Formula  Symmetry  Case  Theory  Remark  Result
bixbyite In2O3  Ia-3  Cd on In's site, charge +1, spin 1, on the In site with 6 O at a mean 2.19 Å, about C2 symmetry, nucleus: O with 3 In at 2.19 to 2.29 Å and 1 Cd at 2.36 Å, with the most spin, mean of 2 alike  r2SCAN on HSE06 geometries  a lower, rearranged state exists  quadrupole coupling eQVzz/h of ¹⁷O -6.82 MHz; net spin on the atom (in its Voronoi cell) 0.460 electrons
HfZrO4  Pc  Y on Zr's site, polar orthorhombic phase, Hf and Zr in alternate (001) planes, charge +1, spin 1, about C1 symmetry, nucleus: O with 2 Hf at 2.08 to 2.13 Å, 1 Zr at 2.20 Å and 1 Y at 3.04 Å, 4.61 Å from the atom with the most spin  r2SCAN on HSE06 geometries  a lower, rearranged state exists  quadrupole coupling eQVzz/h of ¹⁷O 0.72 MHz; net spin on the atom (in its Voronoi cell) 0.064 electrons
beta-Ga2O3  C2/m  Fe on Ga's site next to Zn on Ga's site, charge -1, spin 5/2, on the Ga site with 4 O at a mean 1.84 Å and the Ga site with 6 O at a mean 2.00 Å, about C1 symmetry, nucleus: O with 3 Ga at 1.85 to 2.09 Å and 1 Fe at 2.15 Å, 2.15 Å from the atom with the most spin  r2SCAN on HSE06 geometries  -  quadrupole coupling eQVzz/h of ¹⁷O -2.59 MHz; net spin on the atom (in its Voronoi cell) 0.074 electrons
ferroelectric orthorhombic HfO₂  -  F_O–Sr_Hf complex, charge 0, spin 1/2, on the O site with 3 Hf at a mean 2.10 Å, about C1 symmetry, nucleus: O with 3 Hf at 2.03 to 2.14 Å, 4.54 Å from the atom with the most spin  r2SCAN on HSE06 geometries  this charge is never the stable one; the electron may be partly the host's own  quadrupole coupling eQVzz/h of ¹⁷O 1.35 MHz; net spin on the atom (in its Voronoi cell) 0.021 electrons
baddeleyite (ZrO₂)  -  C_O–Sr_Zr complex, charge +1, spin 1/2, on the O site with 3 Zr at a mean 2.09 Å, about C1 symmetry, nucleus: O with 4 Zr at 2.13 to 2.28 Å, 3.09 Å from the atom with the most spin  r2SCAN on HSE06 geometries  this charge is never the stable one  quadrupole coupling eQVzz/h of ¹⁷O 0.39 MHz; net spin on the atom (in its Voronoi cell) 0.032 electrons
alpha-Al₂O₃  R3̄c, rhombohedral  Ga_Al–Ga_Al complex, charge +1, spin 1/2, about C1 symmetry, nucleus: O with 4 Al at 1.89 to 2.08 Å, 2.42 Å from the atom with the most spin  r2SCAN on HSE06 geometries  -  quadrupole coupling eQVzz/h of ¹⁷O -2.54 MHz; net spin on the atom (in its Voronoi cell) 0.247 electrons
wurtzite ZnO  P63mc  Os on Zn's site, charge +1, spin 3/2, about Cs symmetry, nucleus: O with 3 Zn at 1.95 to 2.07 Å and 1 Os at 1.96 Å, 1.96 Å from the atom with the most spin, mean of 2 alike  PBEsol on HSE06 geometries  the ground state is unsure; the sign means little, as η is near 1  quadrupole coupling eQVzz/h of ¹⁷O -1.53 MHz
anatase TiO₂  I4₁/amd, tetragonal  point defect Ni_Ti, charge +2, spin 1, about C2 symmetry, nucleus: O with 3 Ti at 1.92 to 1.99 Å, 2.75 Å from the atom with the most spin, mean of 2 alike  r2SCAN on HSE06 geometries  a lower, rearranged state exists  quadrupole coupling eQVzz/h of ¹⁷O -1.07 MHz; net spin on the atom (in its Voronoi cell) 0.041 electrons
cassiterite (SnO₂)  -  Al_Sn–N_O complex, charge -1, spin 1/2, about C2v symmetry, nucleus: O with 1 Al at 1.97 Å and 2 Sn at 2.04 to 2.05 Å, 2.79 Å from the atom with the most spin, mean of 4 alike  r2SCAN on HSE06 geometries  -  quadrupole coupling eQVzz/h of ¹⁷O 5.69 MHz; net spin on the atom (in its Voronoi cell) 0.013 electrons
zircon-type ZrSiO₄  -  La_Zr–Va_O complex, charge 0, spin 1/2, about Cs symmetry, nucleus: O with 1 Si at 1.63 Å and 2 Zr at 2.13 to 2.34 Å, 3.3 Å from the atom with the most spin, mean of 2 alike  DD-PBE0 on HSE06 geometries  this charge is never the stable one; the sign means little, as η is near 1  quadrupole coupling eQVzz/h of ¹⁷O -2.96 MHz
α-quartz SiO₂  P3₂21, trigonal  S_O–Fᵢ complex, charge 0, spin 1/2, about C1 symmetry, nucleus: O with 2 Si at 1.61 to 1.62 Å, 3.19 Å from the atom with the most spin  r2SCAN on HSE06 geometries  -  quadrupole coupling eQVzz/h of ¹⁷O -5.20 MHz; net spin on the atom (in its Voronoi cell) 0.014 electrons
InGaZnO₄  P2/m, monoclinic  point defect W_In, Ga and Zn ordered in rows, charge +1, spin 1, on the In site with 6 O at a mean 2.19 Å, about C2h symmetry, nucleus: O with 1 Ga at 1.99 Å, 1 W at 2.12 Å and 2 In at 2.24 Å, 2.12 Å from the atom with the most spin, mean of 2 alike  r2SCAN on HSE06 geometries  sensitive to the k-mesh  quadrupole coupling eQVzz/h of ¹⁷O 1.56 MHz; net spin on the atom (in its Voronoi cell) 0.061 electrons
zircon-type HfSiO₄  -  Si_Hf–Va_O complex, charge +1, spin 1/2, about Cs symmetry, nucleus: O with 1 Si at 1.63 Å and 2 Hf at 2.20 to 2.23 Å, 1.63 Å from the atom with the most spin  r2SCAN on HSE06 geometries  this charge is never the stable one  quadrupole coupling eQVzz/h of ¹⁷O 3.38 MHz; net spin on the atom (in its Voronoi cell) 0.092 electrons
hexagonal La₂O₃  P3̄m1, trigonal  Hf_La–Va_O complex, charge 0, spin 1/2, on the O site with 4 La at a mean 2.39 Å, about Cs symmetry, nucleus: O with 1 Hf at 2.04 Å and 3 La at 2.38 to 2.47 Å, 2.45 Å from the atom with the most spin, mean of 2 alike  r2SCAN on HSE06 geometries  this charge is never the stable one; the sign means little, as η is near 1  quadrupole coupling eQVzz/h of ¹⁷O 0.69 MHz
C-type Y₂O₃  -  Hf_Y–Oᵢ complex, charge 0, spin 1/2, on the Y site with 6 O at a mean 2.28 Å, about C1 symmetry, nucleus: O with 4 Y at 2.23 to 2.32 Å, 2.82 Å from the atom with the most spin  r2SCAN on HSE06 geometries  this charge is never the stable one  quadrupole coupling eQVzz/h of ¹⁷O -0.78 MHz; net spin on the atom (in its Voronoi cell) 0.031 electrons
tetragonal SrTiO₃  -  point defect Os_Ti, charge 0, spin 1, about C1 symmetry, nucleus: O with 1 Ti at 1.93 Å, 1 Os at 1.99 Å and 3 Sr at 2.67 to 2.81 Å, 1.99 Å from the atom with the most spin  r2SCAN on HSE06 geometries  some of the distortion may be the host's own  quadrupole coupling eQVzz/h of ¹⁷O -3.77 MHz; net spin on the atom (in its Voronoi cell) 0.060 electrons